DFT results

Task: estimate the LAK on r2SCAN geometries result for an O atom (bonded to 2 Ga and 1 Zn at 1.82 to 1.90 Å) in gallium zinc oxide (amorphous, 2 Ga per 1 Zn) (defect-free, quenched sample 8) (remark: such values missed their lab check; a learned potential made the glass).
Answer: quadrupole coupling C_Q of ¹⁷O 5.13 MHz